HSE predicts that YScAsTe (space group #160) has a computed band gap of 0.00 eV.
r²SCAN+D3(BJ)-ATM+SOC predicts that the (010) surface of Ga2SSeTe (space group Cm) (5.8 Å film) (remark: doubtful: it includes the strain energy of another functional's geometry) has a surface energy of 0.45 J/m².
GGA-PBEsol predicts that an ordered Mg0.5Zn0.5Hf2(101) slab (space group #123) (12.2 Å thin film) has a surface energy of 1.90 J/m².
HSE gives a neutral missing vanadium atom (Va_{V}) (site 3 of 5) in V-Au-Ga compound V12AuGa3 (space group #47) (32-site supercell) a density of states within about 0.4 eV of the Fermi level of 0.848 states/eV per atom.